LaPS [Pnma] by DFT-r2SCAN -> mean electron mass 0.37 electron masses
Li2SrNbF8 [I-4] by DFT-r2SCAN -> mean electron mass 8.70 electron masses